Simulation summary

ωB97M-V/SMD//B3LYP-D4 run on first transition state in the aqueous cleavage of the Si-O bond of Si(OH)-O at a corner of the cage Si4O6, whose other corners bear H (a cluster model of SiO2) by HF2⁻, 3 further explicit waters, etchant at 1 mol/L, associative path; at this point: Si-F forms finished: Si-O Wiberg bond order (bond to the leaving group) = 0.66, intrinsic atomic orbital charge on the central Si = 1.89 e, intrinsic atomic orbital charge on the leaving O = -1.01 e, Si-F Wiberg bond order (forming bond) = 0.18
PBEsol run on Ba5Sn3 (I4/mcm, No. 140), relaxed using the r2SCAN functional finished: mean Fermi velocity = 3.04 ×10⁵ m/s